Computed values

| Formula | Symmetry | Method | Volume [Å^3/atom] |
|---|---|---|---|
| Hf4MoWPb2 | P4/mmm | r²SCAN | 20 |
| InRh₂Mg | Fm3̄m, #225 | PBEsol | 15 |
| Rh₂₀CrV₃ | Fmm2, #42 | HSE06 | 13 |
| YBiO₃ | Pna2₁, #33 | PBEsol | 15 |
| Ba₂N₂F | C2/c, #15 | PET-MAD-S 1.6 (machine-learned potential) | 21 |
| TmCo2Ge2 | I4/mmm | PBEsol | 15 |
| Zn₂Cd₃MgSe₆ | Cm, #8 | MACE-MPA-0 (machine-learned potential) | 27 |
| CuBa₂Si₃ | Fmmm, #69 | SevenNet-0 (machine-learned potential) | 25 |